DFT results

crystal	symmetry	case	theory	remark	result
Pt7Ni4	P-1, triclinic	(1 0 0) surface, 4.5 Å film	PBEsol+SOC	-	surface energy per unit area 2.33 J/m²
KBaSb	P63/mmc	Rb substituting for Ba, 1 in 12	LDA	doubtful: it includes the strain energy of another functional's geometry	substitutional energy 1.49 eV
VCoNi2Si5	Imm2, orthorhombic	(0 1 0) surface, 7.6 Å film	vdW-DF3-opt1	-	work function Φ 4.93 eV
SrCaMgAsSb	Cmc21, orthorhombic	(1 1 0) surface, 8.7 Å film	r²SCAN	-	calculated lowest direct bandgap 1.105 eV